We ran r2SCAN+rVV10 on the (110) face of Mo carrying half a monolayer of O adatoms in threefold hollows with 2×1 periodicity, following adsorptive uptake of 14.3 F per nm² (1.12 nm² cell) (remark: a rebuilt layer, which a real surface needn't reach; from a provisional projection) and found that its ICOHP_avg before modification (unbroken backbonds to Mo neighbors, lifted surface Mo coordinated to 3 added F) is -1.44 eV and its ICOHP_avg of the unbroken back bonds to Mo following modification (raised surface Mo bearing 3 added F) is -2.12 eV.
When the initial uptake of HfCl4 after the inhibitor 1,3-dimethylimidazol-2-ylidene (100 Pa; a full layer wherever it stays) on bare W(110) vs. a-SiO2 (4.1 OH/nm²) (precursor at 10 Pa) is calculated with transition-state theory on r2SCAN+rVV10 (no better than guessing on published processes) (remark: this method missed its lab check on sticking probabilities; first steps on ideal surfaces, not a film's selectivity; one patch of a glass that a learned potential made; the limits are for a further step that takes 1 s or no time; the slab has a lower form; this approach missed its lab check on selectivity; uptake on SiO2 may be too high; uptake on W(110) is rough), the lower limit of log10 of the uptake-rate ratio W(110)/SiO2 at 150 °C is -12.0, the lower limit of log10 of the uptake-rate ratio W(110)/SiO2 at 250 °C is -13.1, the lower limit of log10 of the uptake-rate ratio W(110)/SiO2 at 350 °C is -13.8, the upper end of the range of log10(rate on W(110) / rate on SiO2) for uptake at 150 °C is -3.4, the upper end of the range of log10(rate on W(110) / rate on SiO2) for uptake at 250 °C is -3.6 and the upper end of the range of log10(rate on W(110) / rate on SiO2) for uptake at 350 °C is -3.7.
When InMe3 adsorbed on θ-TaN(0001), with a full layer of NH in the places of the next N (coverage 1.12 per nm², intact) is calculated with r2SCAN+rVV10 (remark: an idealized termination), the shortest non-bonded adsorbate In to surface Ta distance is 4.00 Å.
We ran r2SCAN on r2SCAN+rVV10 geometries on the 6-cation-layer free-standing (10-10) slab of hexagonal wurtzite ZnO (P63mc) (2×1 cell, with 2 × (O replaced by 2 F) on each face per 34 Å² cell) (remark: not checked against measurements) and found that its surface energy per unit area (mean of both faces, relative to the crystal and free HF and H2O at 0 K) is -0.31 J/m^2, its energy relative to the bulk wurtzite (P63mc) phase and free HF and H2O at 0 K is -53.5 meV per cation, its oxygen-to-fluorine substitution energy of the bare film per O replaced by 2 F (reactant HF, byproduct H2O, negative if favorable) is -1.493 eV and its absolute vacuum-level difference between the two surfaces is 0.00 eV.
We ran HSE06-D3(BJ)//r2SCAN+rVV10 on the reaction O-H* + Ru(C6H6)(chd) → O-Ru(chd)(C6H6·H)* (Ru(C6H6)(chd) = (benzene)(1,3-cyclohexadiene)ruthenium) on amorphous WO3 with 4.1 OH per nm² (a model of tungsten's native oxide) (1.46 nm² cell) (remark: r2SCAN+rVV10 missed its lab check on barriers; a lower path may exist; one patch of a glass that a learned potential made) and found that its activation energy from the adsorbed state is 0.99 eV and its ΔE‡ relative to the separated reactants is 0.07 eV.
When a restructured bare (001) surface of monoclinic HfO2 following uptake of 0.9 HF per nm² (1.05 nm² cell) is calculated with r2SCAN+rVV10 (remark: from a provisional projection), the back-bond strength as mean ICOHP before modification, Hf–O bonds that stay intact at surface Hf bonding to 1 added F is -5.57 eV and the ICOHP_avg,after of retained Hf–O back bonds for surface Hf coordinated by 1 added F is -4.76 eV.
We ran DFT (r2SCAN) on a Zn atom (neighbours O at 1.91, 1.92 and 2.10 Å; nearest metal Zn at 2.78 Å; 1.91 Å from the defect) at an O vacancy (charge +1; the missing O was bonded to 1 In and 2 Zn; nearest metals Zn at 1.9 Å, Zn at 1.9 Å, In at 2.1 Å, Zn at 3.3 Å and Zn at 3.4 Å) in amorphous InZnO_x (In/Zn = 1/2) (remark: a learned potential made the glass; this form is never the stable one in HSE06) and found that its s-like net spin within the atom's PAW radius is 0.028 electrons, its atomic p spin population (PAW sphere) is 0.033 electrons and its d-projected spin population within the atomic PAW sphere is 0.004 electrons.
We ran r2SCAN + transition-state theory with r2SCAN vibrations on aluminum-on-gold-site plus gold monovacancy pair in AuAl2 (Fm-3m) (remark: this method missed its lab check on diffusion in compounds) and found that its log10 Dd (Dd in cm²/s, diffusivity of the defect itself, T = 300 °C) is -15.7.
When barium-doped HfO2 in the polar Pca2_1 phase, Ba on 3.12% of cation sites with compensating V_O on 1.56% of O sites ((111) film at -2% biaxial strain, one quasi-random Hf31BaO63 cell, uniform polarization reversal with oxygen crossing the cation planes, through Pbcm) is calculated with r2SCAN+rVV10 (remark: this method missed its lab check; real films switch at far lower fields), the intrinsic coercive field from the maximum slope of the switching path, forward is 18.1 MV/cm and the backward-switching intrinsic Ec, from the steepest gradient of the energy–polarization path is 21.3 MV/cm.
When the reaction HF(g) → F(surface) + 1/2 H2(g) on initially bare W(110), after adsorbing 14.2 F per nm² (0.85 nm² cell) is calculated with r2SCAN+rVV10 (remark: this method missed its lab check), the average ΔE of reaction over the coverage range from zero to the present coverage is -1.35 eV.
We ran HSE06 + Boltzmann transport with a constant mean free path on AuAl (P21/m) (r2SCAN structure, axes b < a < c) (remark: not checked against measurements) and found that its orbital MR (B ⊥ I, Bλ = 100 T nm, three-axis average) is 2.0 %, its orbital MR (B ⊥ I, Bλ = 1000 T nm, three-axis average) is 44 %, its orbital Δρ/ρ (B ∥ I, three-axis average, Bℓ = 100 T nm) is 0.70 % and its orbital Δρ/ρ (B ∥ I, three-axis average, Bℓ = 1000 T nm) is 15 %.
We ran harmonic transition-state theory on rev-vdW-DF2 on the dissociation step *Al(CH3)3 → *Al(CH3)2 + *CH3 on Al/Ru(0001) with 13.8 Al atoms per nm² already on the surface (1.02 nm² cell) (remark: this method missed its lab check on clean surfaces' barriers; the surface itself rearranges; may be too fast, as any rise to the separated fragments isn't counted) and found that its log₁₀ of the surface reaction probability per collision from the gas phase at 300 °C is -0.6.
When SiCl3F* → SiCl3* + F* on the Si-terminated CoSi2(111) surface is calculated with RPBE//rev-vdW-DF2, the transition-state level on the energy profile, with the gas-phase reactant as zero is 1.73 eV.
We ran scalar-relativistic LDA on a free pair of neutral iron and mercury atoms (lowest electronic state found, spin-unrestricted) (remark: unlike r2SCAN's) and found that its net number of unpaired spins at a separation of 1.3 Å is 2 and its net number of unpaired spins at a separation of 1.6 Å is 2.
When an O atom (bonded to 2 In and 1 Ga; 2.82 Å from the defect) at an O vacancy (charge 0; the missing O was bonded to 3 In; nearest metals In at 1.7 Å, In at 1.8 Å, In at 2.2 Å, In at 3.2 Å and Ga at 3.6 Å) in amorphous In-Ga-Zn-O (In:Ga:Zn = 3:1:1) is calculated with HSE06 on r2SCAN geometries (remark: such values missed their lab check; a learned potential made the glass), the ¹⁷O quadrupole coupling C_Q (eQV_zz/h) is 4.08 MHz.
We ran r2SCAN ΔSCF on r2SCAN+rVV10 geometries on a C atom (bonded to 2 H and 2 C; C-C 1.52 Å) of intact adsorbed BuSH on pristine Rh(111) (coverage 1.01 per nm²) (remark: not checked against measurements; at best metastable, as a reacted form is lower) and found that its core-level C 1s binding-energy shift (relative to C bonded to 2 H and 2 C in gaseous BuSH, 1.52 and 1.53 Å from its heavy neighbours, after adding the adsorbate-free surface's work function) is -0.95 eV, its initial-state part of the C 1s shift (relative to C bonded to 2 H and 2 C in gaseous BuSH, 1.52 and 1.53 Å from its heavy neighbours, after adding the adsorbate-free surface's work function) is 1.10 eV and its final-state (screening) part of the C 1s shift (relative to C bonded to 2 H and 2 C in gaseous BuSH, 1.52 and 1.53 Å from its heavy neighbours, after adding the adsorbate-free surface's work function) is -2.05 eV.